crystal & space group & experimental value & theory & result \\
\hline
BaRuO4 & I41/a & - & DFT-r2SCAN & density 5.01 g/cm³; energy above competing phases 8 meV/atom; cohesive energy 5.09 eV/atom \\
Bi$_2$OSe$_2$ & P4/nmm & - & r²SCAN+rVV10 & density 8.24 g/cm³; energy above competing phases 32 meV/atom; cohesive energy 3.41 eV/atom \\
CsAgI2 & P4/nmm & - & r²SCAN+rVV10 & density 4.96 g/cm³; cohesive energy 2.74 eV/atom \\
TlBaSnNbO$_6$ & F-43m & - & DFT-r2SCAN & density 7.87 g/cm³; cohesive energy 5.46 eV/atom \\
TlOsO4 & I41/a & - & DFT-r2SCAN & density 7.03 g/cm³; cohesive energy 4.62 eV/atom; states at Fermi level 0.074 per eV per atom \\
PbSnP$_4$N$_8$ & Pc & - & r²SCAN+rVV10 & density 5.16 g/cm³; energy above competing phases 2 meV/atom \\
Ti8SnGe16O47 & P1 & - & DFT-HSE06 & density 4.27 g/cm³ \\
Cu$_2$W$_4$O$_{11}$Te$_2$ & Cmcm & - & DFT-r2SCAN & density 7.12 g/cm³; energy above competing phases 31 meV/atom; cohesive energy 5.78 eV/atom; states at Fermi level 0.20 per eV per atom \\
GaCl3 & P21/c & GaCl3 (phase not stated): density 2.47 g/cm³ (298 K) & optB86b-vdW & density 2.68 g/cm³; energy above competing phases -198 meV/atom \\
CaCO$_3$ & Cmcm & CaCO3 (R-3c): cohesive energy 2849.3 kJ/mol (298 K, standard enthalpy of atomisation); CaCO3 (calcite, R-3c): density 2.71 g/cm³ (298 K) & DFT-r2SCAN & density 2.63 g/cm³; cohesive energy 6.05 eV/atom \\
olivine-type CaMgGeO$_4$ & - & - & DFT-r2SCAN & density 3.73 g/cm³; energy above competing phases 0 meV/atom; cohesive energy 5.40 eV/atom \\
Na2La2Ag(BO3)3 & Ima2 & - & DFT-r2SCAN & density 4.68 g/cm³; energy above competing phases 17 meV/atom; cohesive energy 6.05 eV/atom \\